Sr2Au5Al5 (space group Pmmm), Pd substituting for Au (next to 6 Al), 1 in 10 by PBEsol => substitutional energy -0.43 eV
Sr2ZnPAs (space group Cmc21), (100) slab, 4.2 Å thick by HSE06 => ionisation energy 3.05 eV
Hf4FeZn3 (space group P4/mmm), neutral iron on the hafnium site (8-fold site), 32-atom supercell, referenced to the pure elements by MACE-MPA-0 (machine-learned potential) => E_f 1.07 eV
CoGa2 (space group Cmcm) by vdW-DF => N(E) within ~0.4 eV of EF 0.426 states/eV per atom